substitutional Sn on an Ga site with added F near the amorphous HfO$_{2}$/amorphous InGaZnO$_{4}$ interface (a-InGaZnO$_{4}$ side of interface 1, d = 1.1 Å) was studied in TASK (remark: one site in one model; shallow levels aren't counted; the passivant doesn't stay bonded at the defect; includes a wider rearrangement of the stack), where its stable defect charge at E$_{F}$ − E$_{V}$ = 0, with E$_{V}$ that of a-InGaZnO$_{4}$ equals 2 e and its stable charge state with the Fermi level at the conduction band minimum of a-InGaZnO$_{4}$ equals 0.00 e. Within HISS, an O vacancy with 2 N in place of 2 O beside it near the interface of amorphous SiO2 on amorphous InGaZnO4 (3.3 Å into the amorphous InGaZnO4 from interface 1) (remark: one site in one model; shallow levels aren't counted; includes a wider rearrangement of the stack; a more oxidized form may be more stable) is found to have a stable defect charge at E$_{F}$ − E$_{V}$ = 0, with E$_{V}$ that of a-InGaZnO$_{4}$ of 6 e and a stable charge state with the Fermi level at the conduction band minimum of a-InGaZnO$_{4}$ of 0.00 e.